Relaxed structures from a DFT study of these cases:
- an O dangling bond (backed by one Si) with added H near the interface of SiO2 on Si(111) (model 2)
- an O dangling bond (backed by one Si) near the interface of SiO2 on Si(111) (model 2)

They can include metastable forms and reference structures, such as a clean host or a free molecule. Learned potentials proposed many of the starting structures, and made any amorphous part.

A periodic cell (H5O84Si183, charge -1), relaxed in r2SCAN:
272
Lattice="11.5491 0 0 0 13.3358 0 0.6041 -0.0856 30.1759" pbc="T T T"
Si 4.093 13.306 0.741
Si 0.038 0.003 0.848
Si 2.186 3.222 0.82
Si 1.903 9.887 0.833
Si 5.933 9.868 0.837
Si 9.818 3.302 0.942
Si 3.991 6.645 0.86
Si 0.231 6.815 0.927
Si 6.012 3.278 1
Si 7.873 6.603 1.028
Si 9.947 9.931 1.028
Si 7.82 13.328 1.151
Si 2.061 12.193 1.409
Si 2.081 5.484 1.58
Si 9.868 5.553 1.647
Si 3.936 8.873 1.594
Si 4.074 2.142 1.688
Si 0.21 2.197 1.652
Si 5.911 5.518 1.702
Si 7.907 8.859 1.673
Si 5.898 12.106 1.684
Si 9.77 12.164 1.764
Si 7.917 2.221 1.855
Si 0.189 8.859 2.059
Si 2.088 12.199 3.866
Si 0.196 2.193 4.024
Si 4.036 2.163 4.045
Si 2.099 5.498 3.976
Si 9.827 5.531 4.022
Si 4.003 8.865 3.978
Si 7.883 8.867 4.037
Si 5.914 12.153 4.042
Si 5.926 5.527 4.053
Si 9.793 12.189 4.099
Si 7.886 2.209 4.168
Si 0.183 8.856 4.32
Si 2.102 1.045 4.794
Si 5.946 1.048 4.845
Si 0.185 4.409 4.823
Si 4.01 4.397 4.823
Si 5.931 7.765 4.801
Si 3.968 11.081 4.789
Si 7.856 11.076 4.843
Si 9.825 1.082 4.864
Si 7.88 4.453 4.852
Si 2.138 7.705 4.856
Si 9.767 7.727 4.895
Si 0.202 11.13 4.861
Si 2.108 1.056 7.172
Si 5.947 1.059 7.199
Si 9.818 1.078 7.216
Si 0.19 4.405 7.184
Si 4.023 4.406 7.187
Si 7.878 4.436 7.206
Si 2.131 7.725 7.203
Si 9.779 7.732 7.237
Si 5.942 7.758 7.17
Si 0.196 11.116 7.207
Si 4.006 11.086 7.159
Si 7.87 11.08 7.191
Si 0.187 -0.021 8.021
Si 2.106 3.278 7.969
Si 5.953 3.293 7.963
Si 9.803 3.307 7.976
Si 0.184 6.629 7.97
Si 4.04 6.628 7.993
Si 7.845 6.647 8.014
Si 2.103 9.965 7.965
Si 5.935 9.981 7.959
Si 9.808 9.98 7.963
Si 4.024 13.292 7.998
Si 7.877 13.298 7.985
Si 2.116 3.275 10.332
Si 5.96 3.295 10.325
Si 9.808 3.299 10.331
Si 4.031 6.646 10.344
Si 11.739 6.632 10.324
Si 2.113 9.981 10.315
Si 5.957 9.986 10.319
Si 9.814 9.983 10.321
Si 7.875 13.296 10.344
Si 11.732 -0.031 10.37
Si 7.854 6.645 10.363
Si 4.04 13.297 10.369
Si 7.883 2.182 11.122
Si 11.727 2.189 11.137
Si 2.111 5.5 11.1
Si 5.927 5.511 11.126
Si 9.798 5.529 11.087
Si 4.034 8.889 11.11
Si 7.884 8.882 11.114
Si 11.741 8.865 11.091
Si 2.108 12.191 11.145
Si 9.794 12.196 11.144
Si 4.049 2.189 11.15
Si 5.961 12.183 11.177
Si 2.113 5.49 13.45
Si 9.798 5.529 13.427
Si 11.762 8.871 13.437
Si 4.073 2.194 13.523
Si 7.895 2.183 13.481
Si 11.73 2.182 13.491
Si 5.905 5.516 13.471
Si 4.043 8.923 13.462
Si 7.904 8.88 13.47
Si 2.108 12.202 13.504
Si 9.786 12.2 13.508
Si 5.976 12.174 13.563
Si 7.854 4.428 14.182
Si 11.706 4.41 14.215
Si 2.15 7.727 14.158
Si 5.951 7.762 14.171
Si 9.841 7.752 14.194
Si 2.129 1.097 14.258
Si 5.997 1.065 14.333
Si 9.807 1.084 14.329
Si 11.713 11.09 14.257
Si 4.002 4.405 14.362
Si 4.01 11.132 14.378
Si 7.909 11.06 14.385
Si 7.814 4.464 16.503
Si 2.205 7.699 16.477
Si 9.916 7.729 16.527
Si 5.968 7.784 16.491
Si 2.149 1.113 16.607
Si 11.676 4.405 16.552
Si 11.705 11.089 16.608
Si 6.067 1.062 16.709
Si 9.802 1.089 16.717
Si 3.98 4.387 16.77
Si 7.951 10.996 16.787
Si 3.992 11.18 16.786
Si 7.918 6.704 17.203
Si 11.849 6.607 17.29
Si 2.039 9.887 17.282
Si 11.79 -0.003 17.38
Si 5.98 3.311 17.417
Si 9.686 3.388 17.36
Si 4.124 6.661 17.415
Si 5.915 9.962 17.373
Si 1.958 3.292 17.462
Si 9.915 9.844 17.539
Si 4.083 0.162 17.565
Si 7.95 13.211 17.594
O 7.893 6.794 18.837
H 6.106 3.357 18.904
O 1.69 9.529 18.868
O 11.9 0.08 19.025
O 9.436 3.649 18.977
O 1.624 3.219 19.084
O 4.278 6.846 19.056
O 4.181 0.663 19.154
Si 0.563 6.673 19.617
Si 5.575 9.774 19.661
Si 10.187 9.136 19.836
Si 8.253 -0.032 19.973
O 3.998 9.824 20.019
O 2.139 11.74 20.012
O 9.087 1.322 20.127
O 11.004 7.752 20.094
O 1.996 7.178 20.205
Si 7.616 7.623 20.177
O 6.199 8.389 20.22
Si 2.422 10.154 20.176
O 11.867 5.199 20.276
Si 1.184 12.998 20.341
Si 9.518 2.838 20.373
Si 0.826 3.656 20.429
O 8.696 8.811 20.387
O 6.281 11.011 20.428
Si 3.517 6.707 20.479
Si 3.82 0.708 20.744
O 9.131 12.132 20.688
O 11.076 2.774 20.786
O 10.875 10.253 20.792
O 6.891 0.118 20.861
O 2.207 0.788 20.874
O 3.557 5.144 20.884
O 7.628 6.485 21.302
H 1.931 9.644 21.449
Si 5.969 12.243 21.421
O 4.415 12.675 21.378
O 8.536 3.472 21.48
Si 10.422 11.626 21.527
O 11.648 12.676 21.477
O 4.465 1.906 21.622
O 1.813 3.423 21.688
O 4.112 7.482 21.765
Si 2.842 4.543 22.21
O 1.881 5.704 22.845
Si 7.623 6.488 22.908
O 6.313 11.869 22.94
Si 7.933 3.472 22.987
O 5.128 9.497 23.033
Si 4.875 2.553 23.066
O 6.489 2.738 23.062
Si 4.843 7.905 23.141
O 10.166 11.385 23.09
O 4.006 3.942 23.162
O 6.25 7.16 23.403
O 8.951 7.274 23.354
O 7.674 4.986 23.463
O 11.009 4.623 23.64
Si 0.686 5.66 23.941
Si 6.005 10.581 23.863
O 9.07 2.84 23.968
O 11.492 7.103 24.176
O 7.439 9.938 24.22
O 4.483 1.687 24.372
O 3.921 7.559 24.428
Si 10.45 3.426 24.613
Si 9.944 7.441 24.611
Si 10.681 11.674 24.606
O 11.64 2.347 24.668
O 11.262 13.172 24.763
O 11.874 10.682 25.054
O 5.165 11.042 25.148
O 1.464 5.077 25.236
O 9.685 8.918 25.183
O 2.215 0.811 25.287
Si 0.603 1.022 25.429
Si 8.508 10 25.426
O 9.32 11.408 25.483
Si 3.683 1.357 25.752
O 9.468 6.43 25.77
O 2.697 11.053 26.045
O 10.147 3.971 26.122
Si 3.86 7.558 26.054
Si 4.201 10.598 26.377
O 2.375 7.14 26.523
Si 1.159 10.725 26.463
O 4.61 0.353 26.627
O 4.274 9.008 26.603
O 3.458 2.645 26.702
Si 1.594 5.744 26.706
O 4.89 6.492 26.698
O 7.591 9.751 26.741
Si 10.155 5.434 26.832
O 11.822 1.163 27.008
O 11.638 5.894 27.215
O 1.042 9.391 27.291
O 0.563 11.952 27.328
O 6.979 12.82 27.574
O 2.386 4.796 27.715
O 4.777 11.336 27.693
O 9.743 13.109 27.669
Si 5.355 12.845 27.803
Si 11.343 13.237 27.908
Si 3.443 3.618 27.984
Si 5.299 5.882 28.139
H 10.982 8.077 28.101
O 4.911 4.301 28.152
O 9.32 5.504 28.211
O 6.876 6.083 28.319
Si 7.839 9.611 28.339
Si 8.392 12.573 28.365
O 8.549 8.159 28.491
O 8.62 10.991 28.718
Si 12.103 8.775 28.784
Si 8.298 6.595 28.9
H 9.83 3.771 29.026
O 4.965 0.06 29.28
O 6.555 9.613 29.344
O 11.795 0.095 29.435
O 2.979 2.901 29.357
O 4.552 6.613 29.376
O 10.368 3.102 29.47
O 2.029 9.51 29.494
O 0.939 7.266 29.574
O 8.271 0.107 29.708
H 6.727 3.142 29.692
O 11.046 9.785 29.658

A periodic cell (H5O84Si183, charge -1), relaxed in r2SCAN:
272
Lattice="11.5491 0 0 0 13.3358 0 0.6041 -0.0856 30.1759" pbc="T T T"
Si 4.121 13.306 0.721
Si 0.04 0.023 0.841
Si 2.196 3.227 0.799
Si 4.012 6.658 0.844
Si 5.994 9.864 0.832
Si 9.849 3.314 0.928
Si 0.223 6.828 0.939
Si 6.034 3.286 0.977
Si 7.887 6.601 1.026
Si 2.038 9.946 1.028
Si 9.988 9.905 1.043
Si 7.84 0.001 1.105
Si 2.095 5.499 1.549
Si 2.087 12.257 1.456
Si 0.232 2.209 1.661
Si 4.095 2.151 1.66
Si 5.924 5.521 1.696
Si 9.876 5.558 1.656
Si 7.949 8.849 1.689
Si 4.033 8.861 1.663
Si 5.929 12.11 1.664
Si 9.787 12.157 1.733
Si 7.942 2.228 1.829
Si 0.24 8.868 2.098
Si 2.108 12.224 3.895
Si 0.214 2.2 4.026
Si 4.056 2.169 4.022
Si 2.113 5.508 3.957
Si 5.943 5.53 4.048
Si 9.845 5.537 4.029
Si 4.048 8.863 4.029
Si 7.912 8.869 4.05
Si 5.937 12.157 4.024
Si 7.906 2.21 4.145
Si 9.809 12.184 4.076
Si 0.209 8.857 4.354
Si 2.125 1.067 4.806
Si 5.965 1.053 4.827
Si 9.841 1.08 4.847
Si 0.205 4.416 4.82
Si 4.023 4.401 4.807
Si 7.895 4.452 4.842
Si 5.97 7.758 4.824
Si 3.995 11.094 4.794
Si 7.874 11.082 4.84
Si 2.167 7.702 4.867
Si 9.788 7.728 4.91
Si 0.217 11.14 4.862
Si 2.125 1.067 7.176
Si 5.962 1.064 7.183
Si 9.831 1.078 7.2
Si 0.205 4.412 7.18
Si 4.034 4.411 7.174
Si 7.893 4.438 7.196
Si 2.149 7.725 7.21
Si 9.796 7.736 7.248
Si 5.966 7.757 7.185
Si 0.209 11.122 7.206
Si 4.024 11.094 7.16
Si 7.885 11.085 7.186
Si 5.965 3.297 7.949
Si 0.2 -0.014 8.014
Si 2.12 3.287 7.968
Si 9.817 3.308 7.961
Si 0.201 6.632 7.974
Si 4.058 6.628 7.994
Si 7.865 6.644 8.02
Si 2.119 9.971 7.957
Si 5.952 9.986 7.957
Si 9.82 9.987 7.962
Si 4.041 13.3 7.995
Si 7.889 13.303 7.976
Si 2.124 3.282 10.328
Si 5.968 3.3 10.311
Si 9.817 3.302 10.316
Si 4.041 6.648 10.343
Si 11.75 6.635 10.324
Si 2.123 9.986 10.306
Si 5.967 9.99 10.314
Si 9.822 9.988 10.318
Si 7.883 13.3 10.334
Si 11.741 -0.026 10.363
Si 7.866 6.645 10.365
Si 4.05 13.302 10.363
Si 4.057 2.195 11.138
Si 7.891 2.186 11.106
Si 11.734 2.193 11.126
Si 2.12 5.504 11.098
Si 5.936 5.513 11.122
Si 9.809 5.528 11.081
Si 4.043 8.894 11.102
Si 7.892 8.885 11.107
Si 11.751 8.871 11.081
Si 2.116 12.195 11.136
Si 9.802 12.202 11.137
Si 5.97 12.187 11.169
Si 2.115 5.492 13.446
Si 9.803 5.529 13.419
Si 11.767 8.877 13.425
Si 4.076 2.2 13.506
Si 7.897 2.187 13.463
Si 11.73 2.185 13.479
Si 5.909 5.52 13.466
Si 4.046 8.928 13.452
Si 7.907 8.884 13.461
Si 2.11 12.204 13.494
Si 9.789 12.205 13.5
Si 5.979 12.177 13.552
Si 2.152 7.731 14.146
Si 2.132 1.102 14.237
Si 7.858 4.429 14.169
Si 11.708 4.409 14.211
Si 5.952 7.768 14.164
Si 9.847 7.755 14.174
Si 11.715 11.093 14.249
Si 5.999 1.071 14.312
Si 9.805 1.089 14.317
Si 4.005 4.406 14.351
Si 4.013 11.136 14.37
Si 7.911 11.064 14.375
Si 11.669 4.404 16.548
Si 7.811 4.465 16.489
Si 2.201 7.7 16.462
Si 9.915 7.732 16.503
Si 5.963 7.796 16.484
Si 2.141 1.117 16.582
Si 11.698 11.088 16.601
Si 6.058 1.069 16.682
Si 9.789 1.096 16.704
Si 3.976 4.386 16.755
Si 7.948 11.003 16.774
Si 3.989 11.184 16.777
Si 7.917 6.708 17.17
Si 11.843 6.608 17.273
Si 2.035 9.887 17.269
Si 11.78 0.003 17.351
Si 5.976 3.313 17.4
Si 9.676 3.391 17.36
Si 4.118 6.66 17.394
Si 5.915 9.976 17.372
Si 4.075 0.171 17.541
Si 1.953 3.291 17.452
Si 9.904 9.84 17.527
Si 7.931 13.22 17.575
O 7.91 6.795 18.801
H 6.104 3.354 18.887
O 1.692 9.516 18.851
O 11.899 0.108 18.99
O 9.415 3.647 18.976
O 4.261 6.829 19.034
O 4.179 0.697 19.119
O 1.626 3.211 19.073
Si 0.551 6.66 19.601
Si 5.578 9.774 19.664
Si 10.17 9.116 19.823
O 2.132 11.747 19.945
Si 8.231 -0.037 19.951
O 3.995 9.832 19.99
O 9.056 1.321 20.118
Si 7.604 7.601 20.148
O 10.985 7.731 20.073
O 1.981 7.167 20.188
O 6.187 8.366 20.177
Si 2.421 10.165 20.152
O 11.856 5.184 20.254
Si 1.182 13.004 20.299
Si 9.505 2.83 20.371
Si 0.82 3.643 20.417
O 8.684 8.786 20.385
Si 3.501 6.692 20.457
O 6.292 10.972 20.48
O 9.147 12.112 20.577
Si 3.816 0.71 20.712
O 2.204 0.792 20.838
O 11.07 2.756 20.761
O 10.876 10.237 20.756
O 6.895 0.082 20.881
O 3.536 5.129 20.863
O 7.586 6.433 21.242
O 4.396 12.656 21.303
H 1.932 9.675 21.433
Si 5.945 12.225 21.44
O 11.645 12.669 21.423
O 8.543 3.459 21.498
Si 10.415 11.623 21.463
O 4.463 1.888 21.611
O 1.799 3.416 21.682
O 4.104 7.47 21.731
Si 2.834 4.535 22.201
O 1.878 5.698 22.841
Si 7.591 6.461 22.85
Si 7.912 3.459 22.996
O 5.026 9.515 23.001
O 10.11 11.418 23.009
O 6.189 11.897 22.986
Si 4.866 2.534 23.058
O 6.484 2.692 23.062
O 4.006 3.932 23.14
Si 4.829 7.915 23.104
O 6.267 7.221 23.337
O 8.963 7.184 23.259
O 7.582 4.971 23.436
O 11.009 4.612 23.603
Si 0.664 5.671 23.917
Si 5.798 10.623 23.911
O 9.052 2.874 24.003
O 11.461 7.111 24.14
O 7.207 9.975 24.341
O 4.451 1.681 24.363
O 3.946 7.504 24.396
Si 9.9 7.457 24.536
Si 10.629 11.665 24.539
Si 10.462 3.436 24.608
O 11.628 2.336 24.679
O 11.227 13.162 24.732
O 9.558 8.945 25.007
O 11.808 10.663 24.959
O 4.81 11.082 25.088
O 1.409 5.097 25.236
O 2.195 0.802 25.307
O 9.203 11.467 25.338
Si 0.573 0.985 25.426
Si 8.432 10.045 25.39
Si 3.663 1.355 25.752
O 9.441 6.49 25.751
Si 3.919 7.542 26.021
O 10.204 4.038 26.107
O 2.376 10.666 26.19
Si 3.933 10.534 26.374
O 2.442 7.12 26.502
O 4.626 0.386 26.629
O 4.362 8.975 26.57
Si 0.673 10.512 26.602
O 3.445 2.666 26.686
Si 1.578 5.786 26.689
O 4.945 6.469 26.673
Si 10.168 5.504 26.795
O 7.657 9.764 26.787
O 11.767 1.121 26.999
H 10.747 10.335 26.956
O 11.625 6.065 27.186
O 0.956 9.07 27.461
O 0.731 11.954 27.472
O 4.598 11.334 27.639
O 6.943 12.684 27.592
O 2.31 4.793 27.712
O 9.754 12.996 27.665
Si 5.302 12.777 27.77
Si 11.361 13.178 27.918
Si 3.404 3.637 27.964
Si 5.311 5.897 28.133
O 4.866 4.332 28.174
O 9.346 5.515 28.19
O 6.89 6.086 28.346
Si 7.909 9.584 28.362
Si 8.385 12.519 28.365
O 8.667 8.143 28.497
O 8.624 10.967 28.846
Si 8.326 6.589 28.897
H 9.898 3.824 29.006
Si 0.886 8.883 29.027
O 4.957 0.009 29.264
O 2.956 2.905 29.34
O 4.568 6.658 29.364
O 6.604 9.518 29.355
O 11.738 0.162 29.462
O 10.418 3.146 29.459
O 0.846 7.315 29.553
O 2.25 9.565 29.635
O 8.264 0.128 29.668
H 6.747 3.168 29.669
O 11.112 9.633 29.663

A periodic cell (H5O84Si183, charge +1), relaxed in HSE06:
272
Lattice="11.5491 0 0 0 13.3358 0 0.6041 -0.0856 30.1759" pbc="T T T"
Si 4.104 13.328 0.739
Si 2.178 3.234 0.788
Si 4.008 6.66 0.831
Si 5.963 9.898 0.838
Si 0.04 0.01 0.859
Si 9.825 3.292 0.932
Si 6.013 3.291 0.991
Si 7.834 6.625 1.025
Si 0.152 6.811 1.01
Si 2.01 9.956 0.998
Si 7.815 0.012 1.142
Si 9.908 9.956 1.089
Si 2.081 5.511 1.528
Si 2.079 12.259 1.476
Si 4.004 8.865 1.639
Si 0.218 2.209 1.653
Si 4.071 2.168 1.678
Si 5.895 5.519 1.719
Si 9.801 5.541 1.662
Si 7.896 8.862 1.716
Si 5.901 12.128 1.692
Si 9.767 12.197 1.779
Si 7.915 2.237 1.854
Si 0.199 8.904 2.059
Si 2.094 12.219 3.911
Si 0.198 2.198 4.024
Si 4.034 2.174 4.036
Si 2.084 5.518 3.952
Si 9.818 5.538 4.041
Si 4.02 8.871 4.016
Si 5.915 12.164 4.047
Si 5.92 5.536 4.064
Si 7.882 8.878 4.072
Si 9.791 12.195 4.113
Si 7.887 2.215 4.166
Si 0.186 8.851 4.33
Si 2.105 1.067 4.811
Si 5.944 1.06 4.841
Si 0.185 4.415 4.815
Si 3.998 4.406 4.807
Si 5.939 7.764 4.828
Si 3.977 11.092 4.806
Si 9.826 1.092 4.864
Si 7.869 4.455 4.856
Si 2.147 7.708 4.859
Si 9.765 7.732 4.906
Si 0.201 11.134 4.863
Si 7.853 11.09 4.857
Si 2.108 1.065 7.18
Si 5.945 1.067 7.193
Si 9.817 1.083 7.213
Si 0.189 4.412 7.178
Si 4.012 4.414 7.175
Si 7.876 4.442 7.207
Si 2.129 7.728 7.206
Si 9.781 7.739 7.245
Si 5.943 7.763 7.189
Si 0.195 11.115 7.208
Si 4.008 11.092 7.17
Si 7.869 11.088 7.2
Si 5.946 3.301 7.949
Si 0.186 -0.018 8.012
Si 2.103 3.286 7.967
Si 9.802 3.311 7.966
Si 0.184 6.632 7.967
Si 4.038 6.63 7.99
Si 7.848 6.649 8.014
Si 2.104 9.969 7.96
Si 5.936 9.987 7.963
Si 9.806 9.986 7.963
Si 4.025 13.3 7.996
Si 7.875 13.307 7.98
Si 2.113 3.278 10.326
Si 5.956 3.299 10.311
Si 9.806 3.301 10.319
Si 4.026 6.647 10.339
Si 11.737 6.633 10.318
Si 2.111 9.983 10.308
Si 5.956 9.989 10.318
Si 9.812 9.986 10.318
Si 7.872 13.301 10.336
Si 7.854 6.647 10.359
Si 4.04 13.3 10.362
Si 11.73 13.305 10.36
Si 4.047 2.192 11.136
Si 7.88 2.186 11.105
Si 11.724 2.189 11.121
Si 2.107 5.501 11.089
Si 5.925 5.513 11.111
Si 9.797 5.529 11.073
Si 4.032 8.89 11.097
Si 7.882 8.884 11.104
Si 11.739 8.867 11.077
Si 2.107 12.193 11.13
Si 9.791 12.2 11.131
Si 5.96 12.187 11.166
Si 2.105 5.487 13.435
Si 9.794 5.527 13.41
Si 4.039 8.923 13.446
Si 11.759 8.87 13.42
Si 4.072 2.193 13.505
Si 7.891 2.182 13.462
Si 11.724 2.179 13.474
Si 5.903 5.516 13.454
Si 7.901 8.879 13.458
Si 2.105 12.201 13.486
Si 5.975 12.175 13.547
Si 9.783 12.201 13.492
Si 2.146 7.725 14.131
Si 2.126 1.096 14.233
Si 7.852 4.425 14.159
Si 11.698 4.405 14.198
Si 9.838 7.749 14.168
Si 5.947 7.762 14.152
Si 11.71 11.089 14.232
Si 5.996 1.064 14.313
Si 9.802 1.083 14.311
Si 3.999 4.404 14.331
Si 4.009 11.132 14.353
Si 7.907 11.061 14.364
Si 2.201 7.695 16.445
Si 11.66 4.398 16.534
Si 7.806 4.457 16.478
Si 9.911 7.721 16.497
Si 5.962 7.786 16.472
Si 2.144 1.111 16.58
Si 11.702 11.083 16.58
Si 6.069 1.059 16.687
Si 9.799 1.087 16.698
Si 3.976 4.385 16.728
Si 7.953 10.997 16.761
Si 3.991 11.18 16.755
Si 7.912 6.697 17.167
Si 2.041 9.884 17.244
Si 11.845 6.603 17.254
Si 5.916 9.969 17.345
Si 11.789 -0.01 17.352
Si 1.956 3.294 17.422
Si 5.969 3.308 17.382
Si 9.669 3.38 17.352
Si 4.116 6.654 17.38
Si 4.081 0.16 17.53
Si 9.912 9.835 17.502
Si 7.953 13.207 17.577
O 7.892 6.774 18.8
O 1.702 9.521 18.827
H 6.083 3.364 18.868
O 11.903 0.061 18.995
O 1.64 3.235 19.046
O 9.401 3.624 18.97
O 4.251 6.821 19.024
O 4.174 0.654 19.12
Si 0.55 6.66 19.581
Si 5.58 9.765 19.633
Si 10.175 9.116 19.796
Si 8.252 -0.049 19.962
O 4.004 9.819 19.979
O 2.144 11.729 19.976
O 9.07 1.309 20.135
Si 7.609 7.604 20.132
O 10.992 7.737 20.056
Si 2.43 10.146 20.134
O 11.856 5.189 20.246
O 1.977 7.155 20.188
O 6.192 8.367 20.173
Si 1.187 12.981 20.307
Si 9.521 2.818 20.362
Si 0.827 3.651 20.381
Si 3.499 6.695 20.445
O 8.69 8.784 20.354
O 6.287 10.97 20.446
Si 3.817 0.687 20.706
O 11.088 2.756 20.733
O 9.133 12.124 20.69
O 6.889 0.084 20.848
O 2.207 0.77 20.848
O 10.861 10.229 20.758
O 3.562 5.142 20.88
O 7.611 6.466 21.261
O 4.406 12.651 21.329
H 1.937 9.634 21.406
Si 5.955 12.222 21.4
O 11.658 12.646 21.447
O 8.595 3.438 21.529
Si 10.433 11.601 21.492
O 4.47 1.868 21.606
O 1.803 3.42 21.651
O 4.083 7.482 21.734
Si 2.846 4.515 22.183
O 1.894 5.661 22.87
Si 7.579 6.459 22.858
O 6.247 11.88 22.944
Si 4.886 2.523 23.035
O 6.5 2.697 23.05
Si 7.929 3.456 23.002
O 5.075 9.498 23.015
O 4.003 3.902 23.135
Si 4.823 7.904 23.092
O 10.207 11.337 23.065
O 8.913 7.213 23.342
O 7.606 4.97 23.435
O 6.23 7.17 23.356
O 11.009 4.589 23.647
Si 0.657 5.663 23.896
Si 5.908 10.601 23.852
O 9.035 2.892 24.071
O 11.467 7.112 24.09
O 7.329 9.967 24.267
O 4.504 1.679 24.364
O 3.929 7.552 24.407
Si 9.927 7.442 24.549
Si 10.457 3.423 24.649
Si 10.672 11.618 24.581
O 11.592 2.289 24.715
O 11.339 13.073 24.767
O 9.62 8.913 25.112
O 11.797 10.563 25.112
O 4.998 11.048 25.106
O 2.237 0.813 25.276
O 1.357 5.137 25.266
Si 0.624 0.964 25.42
Si 8.461 10.004 25.398
O 9.297 11.399 25.444
Si 3.703 1.367 25.732
O 9.574 6.469 25.79
Si 3.929 7.542 26.018
O 10.279 4.022 26.176
O 2.59 10.779 26.22
Si 4.173 10.537 26.396
O 2.423 7.186 26.522
Si 1.026 10.588 26.523
O 4.606 0.365 26.634
O 4.392 8.958 26.612
O 3.474 2.664 26.679
Si 1.642 5.793 26.686
O 4.908 6.436 26.662
O 7.617 9.74 26.758
Si 10.222 5.48 26.859
O 11.878 1.037 27.009
O 11.706 6.035 27.35
O 0.728 9.233 27.408
O 12.033 11.792 27.436
O 6.962 12.791 27.585
O 2.415 4.827 27.685
O 4.741 11.334 27.674
O 9.736 13.097 27.672
Si 5.336 12.837 27.795
Si 11.334 13.166 27.926
Si 3.465 3.628 27.958
Si 5.338 5.878 28.114
O 4.932 4.305 28.159
O 9.391 5.571 28.235
O 6.916 6.112 28.268
Si 7.878 9.611 28.344
Si 8.379 12.573 28.367
O 8.659 8.181 28.495
H 11.922 6.77 28.684
O 8.635 10.997 28.738
Si 8.313 6.625 28.895
H 9.761 3.614 28.997
Si 0.756 9.068 29.002
O 4.944 0.035 29.276
O 2.967 2.932 29.327
O 4.6 6.631 29.347
O 11.805 0.038 29.443
O 0.658 7.382 29.442
O 6.603 9.575 29.355
O 10.424 3.097 29.461
O 2.167 9.578 29.579
O 8.266 0.117 29.7
H 6.731 3.173 29.683
O 11.006 9.732 29.668
